Computed values

The Alᵢ defect in m-O₂Zr (in the lowest-energy configuration along its migration path) was studied in HSE06 (remark: not checked against measurements), where its lowest principal value of the elastic dipole (positive if it expands the crystal) (charge +3, Fermi level at the valence band top) equals -1.6 eV, its middle principal value of the elastic dipole (positive if it expands the crystal) (charge +3, Fermi level at the valence band top) equals 11.7 eV and its highest principal value of the elastic dipole (positive if it expands the crystal) (charge +3, Fermi level at the valence band top) equals 19.8 eV. Within HSE06, the V_Ca-Hᵢ complex in fluorite CaF₂ (lowest-energy configuration for each charge state) (remark: the supercell may bias an open shell's anisotropy; not checked against measurements) is found to have a lowest principal value of the elastic dipole (positive if it expands the crystal) (charge 0) of -2.0 eV, a middle principal value of the elastic dipole (positive if it expands the crystal) (charge 0) of 5.3 eV and a highest principal value of the elastic dipole (positive if it expands the crystal) (charge 0) of 5.7 eV.